{"formula": "AlGaOSc4", "sg": "No. 63", "xc": "DFT-r2SCAN", "ε″ (interband, 3 eV)": 11, "ε″ (interband, 5 eV)": 8.3}
{"formula": "HfMo3Nb2", "sg": "No. 123", "xc": "DFT-r2SCAN", "ε″ (interband, 0.5 eV)": 94, "ε″ (interband, 0.75 eV)": 53, "ε″ (interband, 1 eV)": 40, "ε″ (interband, 1.25 eV)": 29, "ε″ (interband, 1.5 eV)": 18, "ε″ (interband, 2 eV)": 18}
{"formula": "BiSc6Se5", "sg": "No. 12", "xc": "DFT-r2SCAN", "ε″ (interband, 3 eV)": 8.2, "ε″ (interband, 5 eV)": 8.0}
{"formula": "Ca3Ir4Si4", "sg": "No. 217", "xc": "DFT-r2SCAN", "ε″ (interband, 0.5 eV)": 95, "ε″ (interband, 0.75 eV)": 34, "ε″ (interband, 1 eV)": 19, "ε″ (interband, 1.25 eV)": 24, "ε″ (interband, 1.5 eV)": 19, "ε″ (interband, 2 eV)": 8.5}
{"formula": "LiLa2Ni4Si3", "sg": "P-4m2", "xc": "DFT-r2SCAN", "ε″ (interband, 3 eV)": 10, "ε″ (interband, 5 eV)": 9.4}
{"formula": "Ca3Mg4Cu2", "sg": "C2/m", "xc": "DFT-r2SCAN", "ε″ (interband, 3 eV)": 3.8, "ε″ (interband, 5 eV)": 2.5}
{"formula": "La3Zr", "sg": "No. 139", "xc": "DFT-r2SCAN", "ε″ (interband, 0.5 eV)": 112, "ε″ (interband, 0.75 eV)": 84, "ε″ (interband, 1 eV)": 65, "ε″ (interband, 1.25 eV)": 45, "ε″ (interband, 1.5 eV)": 34, "ε″ (interband, 2 eV)": 24}
{"formula": "CaGa2La", "sg": "No. 123", "xc": "DFT-r2SCAN", "ε″ (interband, 0.5 eV)": 25, "ε″ (interband, 0.75 eV)": 27, "ε″ (interband, 1 eV)": 26, "ε″ (interband, 1.25 eV)": 31, "ε″ (interband, 1.5 eV)": 29, "ε″ (interband, 2 eV)": 27}
{"formula": "Pt2RhTa3", "sg": "No. 123", "xc": "DFT-r2SCAN", "ε″ (interband, 0.5 eV)": 54, "ε″ (interband, 0.75 eV)": 33, "ε″ (interband, 1 eV)": 28, "ε″ (interband, 1.25 eV)": 28, "ε″ (interband, 1.5 eV)": 27, "ε″ (interband, 2 eV)": 30}
{"formula": "Rh3SiB", "sg": "P21/m", "xc": "DFT-r2SCAN", "ε″ (interband, 3 eV)": 14, "ε″ (interband, 5 eV)": 9.4}
{"formula": "La3RhAu", "sg": "Cmcm", "xc": "DFT-r2SCAN", "ε″ (interband, 0.5 eV)": 81, "ε″ (interband, 0.75 eV)": 58, "ε″ (interband, 1 eV)": 37, "ε″ (interband, 1.25 eV)": 30, "ε″ (interband, 1.5 eV)": 24, "ε″ (interband, 2 eV)": 12}
{"formula": "CaLaPdZn", "sg": "No. 216", "xc": "DFT-r2SCAN", "ε″ (interband, 0.5 eV)": 71, "ε″ (interband, 0.75 eV)": 38, "ε″ (interband, 1 eV)": 18, "ε″ (interband, 1.25 eV)": 8.9, "ε″ (interband, 1.5 eV)": 6.9, "ε″ (interband, 2 eV)": 13}